DFT results

Formula  Space group  Case  Functional  Remark  Result
PdP2  C2/c  electrons as charge carriers  HSE06 + SOC  -  peak thermoelectric power factor per relaxation time at 300 K 13 ×10¹⁰ W/(m K² s); peak thermoelectric power factor per relaxation time at 600 K 43 ×10¹⁰ W/(m K² s); peak thermoelectric power factor per relaxation time at 900 K 80 ×10¹⁰ W/(m K² s)
Sr5P3F  P63/mcm  electrons as charge carriers  r2SCAN + SOC  The undoped crystal's own electrons and holes change the coefficient by 10 μV/K or more up to 10¹⁸ per cm³ at 900 K, and the second set's often at heavier doping and lower temperature too. Those values hang on the gap, and on giving electrons and holes the same relaxation time. r2SCAN usually makes a gap too narrow. HSE06 gives these bands a gap of 1.51 eV  peak thermoelectric power factor per relaxation time at 300 K 14 ×10¹⁰ W/(m K² s); peak thermoelectric power factor per relaxation time at 600 K 23 ×10¹⁰ W/(m K² s); peak thermoelectric power factor per relaxation time at 900 K 33 ×10¹⁰ W/(m K² s)
Ag6SbAsS6  R3  holes  HSE06 + SOC  -  peak thermoelectric power factor per relaxation time at 300 K 3.3 ×10¹⁰ W/(m K² s); peak thermoelectric power factor per relaxation time at 600 K 8.9 ×10¹⁰ W/(m K² s); peak thermoelectric power factor per relaxation time at 900 K 16 ×10¹⁰ W/(m K² s)
ScSnNbO6  P42nm  electrons  HSE06 + SOC  -  peak thermoelectric power factor per relaxation time at 300 K 5.4 ×10¹⁰ W/(m K² s); peak thermoelectric power factor per relaxation time at 600 K 15 ×10¹⁰ W/(m K² s); peak thermoelectric power factor per relaxation time at 900 K 24 ×10¹⁰ W/(m K² s)
NaKSO4  P-3m1  electrons as charge carriers  r2SCAN + SOC  -  peak thermoelectric power factor per relaxation time at 300 K 3.1 ×10¹⁰ W/(m K² s); peak thermoelectric power factor per relaxation time at 600 K 8.5 ×10¹⁰ W/(m K² s); peak thermoelectric power factor per relaxation time at 900 K 15 ×10¹⁰ W/(m K² s)
SrBa3Ge2  Ibam  holes  HSE06 + SOC  -  peak thermoelectric power factor per relaxation time at 300 K 6.3 ×10¹⁰ W/(m K² s); peak thermoelectric power factor per relaxation time at 600 K 17 ×10¹⁰ W/(m K² s); peak thermoelectric power factor per relaxation time at 900 K 26 ×10¹⁰ W/(m K² s)
CdDy2Ge2  P4/mbm  electrons as charge carriers  HSE06  -  peak thermoelectric power factor per relaxation time at 300 K 0.0019 ×10¹⁰ W/(m K² s)
YN  P63/mmc  holes  r2SCAN + SOC  -  peak thermoelectric power factor per relaxation time at 300 K 7.0 ×10¹⁰ W/(m K² s); peak thermoelectric power factor per relaxation time at 600 K 25 ×10¹⁰ W/(m K² s); peak thermoelectric power factor per relaxation time at 900 K 49 ×10¹⁰ W/(m K² s)